{"compound": "bare, unpassivated (001) surface of the monoclinic polymorph of HfO2", "system": "surface Hf atom (bonded to 6 O, and to O of the adsorbate; 1.1 Å below the adsorbate-free surface's top heavy atom) beside intact adsorbed acetylacetone (enol), coverage 0.95 per nm²", "method": "PBEsol ΔSCF on r²SCAN+rVV10 geometries", "remark": "its lab check passed, but had no case like this; the surface is metastable, as it has a lower form; its calibration, in a metal, may not carry over; at best metastable, as a reacted form is lower; a bond of the surface opens; less sure for a transition metal in a compound", "Hf 4f7/2 binding energy (referenced to the vacuum level of the adsorbate-free surface, calibrated to one measured line) [eV]": 21.90}
{"compound": "gas-phase dissociative electron attachment e⁻ + Ge(OH)(dmamp) → Ge(OH)⁻ + dmamp", "system": "dmamp: 1-dimethylamino-2-methyl-2-propoxo", "method": "r²SCAN-D4//ωB97X-D3(BJ)", "remark": "not checked against measurements", "thermodynamic threshold energy at 0 K [eV]": 3.43}
{"compound": "WSi2 (tungsten disilicide)", "space_group": "#139", "method": "PBEsol on rescaled r²SCAN geometries", "remark": "not checked against measurements", "area-normalized bulk ballistic conductance G_bal/A along [1-10] at 300 K [×10¹⁵ S/m²]": 0.138}
{"compound": "α-cristobalite SiO2(101) with 4.9 Si-H per nm²", "method": "r²SCAN on r²SCAN+rVV10 geometries", "optical dielectric constant ε∞ at the center of a thin slab, perpendicular to the surface": 2.2}
{"compound": "monoclinic P21/c phase of ZrO2 with 12.5% of its cations replaced by Si plane by plane in adjacent cation planes normal to a of the polar phase", "system": "stress-free, Zr28Si4O64 cell", "method": "r²SCAN+rVV10", "remark": "not checked against measurements; the monoclinic phase is strongly distorted", "average high-frequency dielectric constant ε∞": 4.70}
{"compound": "α-silicon nitride", "system": "chromium-on-silicon substitution, on the 6c site with 4 N neighbours at a mean 1.74 Å", "method": "HSE06 hybrid DFT", "remark": "less sure for a partly filled d or f shell; the host's gap may be too narrow; this method missed its lab check", "(+1/0) defect level above the top of the valence band [eV]": 0.36, "(+1/0) defect level below the bottom of the conduction band [eV]": 5.77, "(0/−1) defect level above the top of the valence band [eV]": 2.93, "(0/−1) defect level below the bottom of the conduction band [eV]": 3.20}
{"compound": "Si3Ge (P-4m2) with B on 12.5% of the Ge sites (1.5×10²¹ cm⁻³)", "system": "ordered alloy, periodic array of neutral dopants, at the undoped r2SCAN lattice, no spin-orbit coupling", "method": "LAK on r²SCAN geometries", "remark": "the same calculation in HSE06 missed its lab check", "calculated dopant-induced band-gap change ΔEg between host-derived band edges [eV]": 0.006}
{"compound": "gaseous MoCp2(OH)⁻", "system": "singlet, anion of: bis(cyclopentadienyl)(hydroxo)molybdenum", "method": "ωB97X-D3(BJ)", "ZPVE [eV]": 4.927}
{"compound": "Mn at the Σ17 (410)[001] symmetric tilt grain boundary in fcc Cu", "system": "substituting for Cu, 3.79 solute atoms per nm²", "method": "LDA + Landauer transport", "remark": "the same calculation in r2SCAN missed its lab check on pure metals' clean boundaries; the functionals differ widely on the added resistance; what a magnetic solute adds depends strongly on the functional; may not be converged", "additional specific resistance due to the solute [fΩ m²]": 0.070, "areal resistance [fΩ m²]": 0.195, "R̄ [%]": 18.2, "area-normalized Landauer conductance [×10¹⁵ S/m²]": 0.9321}
{"compound": "clean TiN(100) slab", "system": "O atom (bonded to H, and to Ti of the surface) of intact adsorbed OH, coverage 0.86 per nm²", "method": "RPBE ΔSCF on r²SCAN+rVV10 geometries", "remark": "its lab check passed, but had no case like this", "EB(O 1s) (EF = 0, calibrated to one experimental line) [eV]": 531.08}
{"compound": "free pair of neutral titanium and tantalum atoms", "system": "lowest electronic state found, relative to the separate atoms", "method": "scalar-relativistic Hartree-Fock", "remark": "not checked against measurements", "pair potential V(r) at r = 0.3 Å [eV]": 9013.5, "pair potential V(r) at r = 0.35 Å [eV]": 6005.7, "pair potential V(r) at r = 0.4 Å [eV]": 4097.3, "pair potential V(r) at r = 0.45 Å [eV]": 2852.9, "pair potential V(r) at r = 0.5 Å [eV]": 2038.7, "pair potential V(r) at r = 0.6 Å [eV]": 1113.1}
{"compound": "a-In–Ga–Zn–O with cation ratio In:Ga:Zn = 1:2:1", "system": "O atom (neighbours Ga at 1.79 Å (which has 4 O), In at 2.10 Å (5 O), In at 2.20 Å (6 O)), defect-free, quenched sample 1, 1 eV broadening, energy scale calibrated to ZnO's measured peak", "method": "r²SCAN with half a core hole", "remark": "such values missed their lab check; a learned potential made the glass", "O K-edge absorption onset at a cross section of 0.25 Mb [eV]": 531.18, "O K-edge XAS intensity-weighted average energy (IWAE, 528–548 eV) [eV]": 539.02, "O K-edge NEXAFS peak position (1st of 2) [eV]": 534.6, "absorption peak position E_peak at the O K edge (peak 2 of 2) [eV]": 540.1}
{"compound": "acidic hydrolysis of the Si-Si bond of Si(SiH3)(OH)2-SiH3 (Si cluster model) by H3O⁺(aq)", "system": "3 further explicit waters, etchant at 1 mol/L, direct path with no adduct", "method": "LC-ωPBE-D3(BJ)/SMD//B3LYP-D4", "remark": "this method missed its lab check; probably too high, as the hydronium must stay beside the bond", "G(reactant complex) − G(separated reactants) at 25 °C [kJ/mol]": 32.5, "Gibbs free energy of the transition state (Si–O formation, Si–Si cleavage and 3 H transfers) relative to the separated reactants at 25 °C [kJ/mol]": 152.3, "Gibbs free energy of the product complex relative to the separated reactants at 25 °C [kJ/mol]": -55.1}
{"compound": "added Sb atom in a-SiCN:H (H content 39 at.%)", "system": "mean over cells' lowest sites", "method": "r2SCAN meta-GGA", "remark": "not checked against measurements; the glass is a bond-switching model; inside a band", "(+3/+2) defect level above the top of the valence band [eV]": -0.79, "(+2/+1) defect level above the top of the valence band [eV]": -0.11}
{"compound": "CaSi2 (calcium disilicide)", "space_group": "#166", "system": "randomly distributed Ca vacancies, 6.1 per 100 lattice sites, or 18% of the Ca sites", "method": "DFT (PBEsol)", "root-mean-square displacement of atoms from their ideal lattice positions [angstrom]": 0.09, "largest principal strain against the perfect crystal at equal volume (in any cell, uncertain by up to 2 points) [%]": 1.2}
{"compound": "gaseous SiF3CH3", "system": "10 Pa in 100 Pa of N2", "method": "unimolecular rate theory on r²SCAN-D4//PBE0-D3(BJ)", "remark": "the same calculation in ωB97M-V missed its lab check on main-group rates", "upper bound on the total one-step unimolecular decomposition rate constant, as log10(k/s⁻¹), at 100 °C": -37.2, "upper bound on the total one-step unimolecular decomposition rate constant, as log10(k/s⁻¹), at 200 °C": -25.4, "upper bound on the total one-step unimolecular decomposition rate constant, as log10(k/s⁻¹), at 300 °C": -17.8, "upper bound on the total one-step unimolecular decomposition rate constant, as log10(k/s⁻¹), at 400 °C": -12.4, "lower bound on the temperature at which the total one-step unimolecular decomposition rate reaches 0.01 s⁻¹ [°C]": 780}
{"compound": "regular Hf-O bond near the interface of monoclinic HfO2(001) on amorphous SiO2", "system": "0.3 Å into the monoclinic HfO2 from interface 1, total charge 0, reaction: Hf-O + H2O → Hf-OH + H-O", "method": "HISS + transition-state theory with a kT/h prefactor", "remark": "one path at one site in one model; not checked against measurements", "decadic logarithm of the forward rate constant in 1/s, corrected for zero-point energy, at 125 °C": -5.6, "decadic logarithm of the forward rate constant in 1/s, corrected for zero-point energy, at 400 °C": 2.2, "decadic logarithm of the ZPVE-corrected rate constant of the reverse reaction in s⁻¹ at 125 °C": 1.5, "decadic logarithm of the ZPVE-corrected rate constant of the reverse reaction in s⁻¹ at 400 °C": 6.4}
{"compound": "nitrogen substituting for oxygen in amorphous indium zinc oxide with In:Zn = 1:3", "system": "at an O site originally bonded to Zn at 1.93 Å, Zn at 1.96 Å, In at 2.17 Å, Zn at 2.19 Å", "method": "HSE06 (relaxed in HSE06)", "remark": "a learned potential made the glass; not checked against measurements, and a related check on crystals missed; one site in one model", "defect correlation energy U_eff [eV]": -0.27}
{"compound": "thermal atomic layer deposition of IrAl on the Al/Ir-terminated IrAl(110) surface with Ir(acac)(CO)2 followed by AlCl3 and then H2", "system": "doses: 10 Pa for 2 s then 100 Pa for 10 s then 100 Pa for 10 s, with 5 s purges, acac: acetylacetonate", "method": "a mean-field microkinetic model on RPBE//rev-vdW-DF2 (worse than guessing on published processes)", "remark": "this model missed its lab check; growth from the precursor alone may be false; the model has no sink for the precursor's carbon, so any that stays limits growth; self-limited growth, off the film's composition", "net Al growth per cycle at 400 °C [atoms/nm²]": 0.00, "net Ir growth per cycle at 400 °C [atoms/nm²]": 2.4}
{"compound": "hydrogen interstitial (H_i) in a-In-Ga-Zn-O with In:Ga:Zn = 2:3:1", "system": "mean over sites", "method": "r2SCAN meta-GGA", "remark": "a learned potential made the glass; not checked against measurements", "lowest single-hop barrier for proton transfer to another O, charge +1 [eV]": 0.62}
{"compound": "gas-phase dissociative ionization e⁻ + AsH2(OEt) → AsH2 + OEt⁺ (rearranged) + 2 e⁻", "method": "PBE0-D3(BJ)//ωB97X-D3(BJ)", "remark": "not checked against measurements", "thermodynamic threshold energy at 0 K [eV]": 9.06}
{"compound": "monoclinic zirconium oxide", "system": "aluminum-on-zirconium substitution neighboring the fluorine interstitial, charge -2, on the O site with 3 Zr at 2.05 to 2.16 Å", "method": "r2SCAN meta-GGA", "QTAIM charge of a single O atom 3.0 Å away from the defect centre [e]": -1.31, "QTAIM charge of a single O atom 3.1 Å away from the defect centre [e]": -1.33, "QTAIM charge of a single O atom 3.2 Å away from the defect centre [e]": -1.29, "QTAIM charge of a single O atom 3.3 Å away from the defect centre [e]": -1.28, "QTAIM charge of a single Zr atom 3.4 Å away from the defect centre [e]": 2.68, "QTAIM charge of a single O atom 3.5 Å away from the defect centre [e]": -1.28}
{"compound": "amorphous oxide of In and Zn in the atomic ratio 1:5", "system": "O atom (bonded to 2 In and 2 Zn; 2.88 Å from the defect) at an O vacancy holding one H (charge -1; as H on metal; the missing O was bonded to 3 In; nearest metals In at 2.1 Å, In at 2.1 Å, In at 2.3 Å, In at 3.5 Å and Zn at 3.5 Å)", "method": "r2SCAN meta-GGA", "remark": "such values missed their lab check; a learned potential made the glass; it may ionize in a larger cell; metals trap two of the electrons, and in HSE06 such forms are almost never as stable as charge +1", "¹⁷O C_Q [MHz]": -2.81, "electric-field-gradient (EFG) asymmetry η": 0.04}
{"compound": "free pair of neutral lithium and carbon atoms", "system": "lowest electronic state found, head-on collision, by centre-of-mass energy", "method": "scalar-relativistic MP2", "remark": "not checked against measurements", "minimum internuclear distance at a collision energy of 1000 eV [angstrom]": 0.1349, "minimum internuclear distance at a collision energy of 3000 eV [angstrom]": 0.0615}
{"compound": "polar o-ZrO2 with 12.5% of the cations replaced by Ce", "system": "(111) film at -2% biaxial strain, one quasi-random Zr28Ce4O64 cell, single domain, axis 1 the long one and 3 along the polarization as counted from fluorite", "method": "DFT-LDA", "remark": "not checked against measurements", "piezoelectric stress coefficient e33 [C m⁻²]": -2.88, "piezoelectric stress coefficient e31 [C m⁻²]": -0.10, "piezoelectric stress coefficient e32 [C m⁻²]": -1.85, "piezoelectric stress coefficient e15 [C m⁻²]": 0.12, "piezoelectric stress coefficient e24 [C m⁻²]": 1.08}
{"compound": "N adatom on Mo(110) already carrying 23.2 B atoms/nm²", "system": "1.12 nm² cell", "method": "rev-vdW-DF2", "smallest bond length between N of the adsorbate and B of the surface [angstrom]": 1.33, "smallest bond length between N of the adsorbate and Mo of the surface [angstrom]": 2.17}
{"compound": "Cu2O (dicopper oxide)", "space_group": "#224", "system": "titanium interstitial", "method": "HSE06 hybrid DFT", "remark": "a lower state may be missing; this method missed its lab check on levels", "emission FWHM at 300 K for electron capture in charge state +3 [eV]": 0.45}
{"compound": "the reaction CH2CCHCH* → CH2CCHC* + H* on Ir(111)", "method": "r²SCAN+rVV10//rev-vdW-DF2", "remark": "not checked against measurements", "reaction energy E_rxn, non-interacting separate adsorbates [eV]": -0.04}
{"compound": "gaseous methylaluminium (AlMe)", "system": "Al atom (bonded to C), isolated molecule", "method": "PBEsol ΔSCF on r²SCAN+rVV10 geometries", "remark": "its lab check passed, but lacked some of these elements", "ΔEB(Al 2p3/2) relative to Al bound to 3 Cl in AlCl3(g) [eV]": -1.50}
{"compound": "CH3NC(CH3)NCH2 on a ScSi(010) surface terminated by both Sc and Si atoms (indexed with c < a < b)", "method": "rev-vdW-DF2", "remark": "the program warned about an electronic state", "ΔE_ZPE upon adsorption [eV]": 0.01, "net atoms-in-molecules (AIM) charge of the adsorbate [e]": -1.26, "work function change upon adsorption at one adsorbate per 1.16 nm² [eV]": -0.06, "maximum harmonic vibrational wavenumber of the adsorbate [1/cm]": 3050}
{"compound": "monoclinic (P21/c) HfO2 with Sc on 6.25% of cation sites and F on 3.12% of anion sites", "system": "stress-free, one quasi-random Hf30Sc2O62F2 cell", "method": "DFT-LDA", "remark": "not checked against measurements", "calculated band gap (counting any defect levels) [eV]": 4.0}
{"compound": "Si (silicon)", "system": "substitutional germanium neighboring the carbon interstitial, charge 0, Cs symmetry, local vibrational mode: the highest of 2", "method": "r2SCAN meta-GGA", "harmonic vibrational frequency shift on substituting ¹³C for the defect's ¹²C [1/cm]": -30.2}